Within r2SCAN+U, NiNa2Si4O10 (space group P-1) is found to have a mean spins with what they induce (Ni) of 2 μB. Within r2SCAN, CoMnO3 (space group C2/m) is found to have a mean spins with what they induce (Co) of 2.91 μB and a mean spins with what they induce (Mn) of 2.91 μB. SrCaIrO6 (space group P-31c) was studied in r2SCAN, where its mean spins with what they induce (Ir) equals 0.98 μB. Within r2SCAN+rVV10, ReLiRbCl6 (space group P-31c) is found to have a mean spins with what they induce (Re) of 3 μB. C7H11MnN2O4P (space group P21) was studied in r2SCAN+rVV10, where its mean spins with what they induce (Mn) equals 5 μB. Within r2SCAN+U, kieserite-type NiSeO4·H2O is found to have a mean spins with what they induce (Ni) of 2 μB. BaCuSe2O6 (space group Pmn21) was studied in r2SCAN+U, where its mean spins with what they induce (Cu) equals 1 μB. Within r2SCAN+U, MnP4O11 (space group P21/c) is found to have a mean spins with what they induce (Mn) of 5 μB. SnCrRbS4 (space group Pm) was studied in r2SCAN+rVV10, where its mean spins with what they induce (Cr) equals 3 μB. Within r2SCAN+U, ZnEuGe (space group P63/mmc) is found to have a mean spins with what they induce (Eu) of 7.02 μB. CuAs2O6 (space group C2/c) was studied in r2SCAN+U, where its mean spins with what they induce (Cu) equals 1 μB. Within r2SCAN, Cu2Co2Ca3P4 (space group P-3m1) (remark: With all its spins parallel, the crystal lies 21 meV per spin above this order in r2SCAN, which is far less than in the model. So its spins don't follow the model, and none of these values can be relied on) is found to have a mean spins with what they induce (Co) of 1.05 μB. GdPSe2S2 (space group P-1) was studied in r2SCAN+rVV10 (remark: Some of its fitted couplings may be false, so none of these values can be relied on), where its mean spins with what they induce (Gd) equals 7 μB. Within r2SCAN+U, BaCoF5 (space group C2/m) is found to have a mean spins with what they induce (Co) of 4 μB. Within r2SCAN+rVV10, Ir(SO4)2 (space group C2/m) is found to have a mean spins with what they induce (Ir) of 1 μB. Within r2SCAN, CuGd3SiS7 (space group P63) is found to have a mean spins with what they induce (Gd) of 7 μB.